crystal & symmetry & method & maximum zone-centre vibrational frequency of the computational cell [cm^-1] & ΔH_mix relative to Ti₃Pt₃GeSi₂ (Imm2) and Zr₃Pt₃GeSi₂ (Imm2) [meV/atom] \\
\hline
Zr₂TiPt₃GeSi₂ & Imm2, no. 44 & DFT-HSE06 & 345.1 & 8.911 \\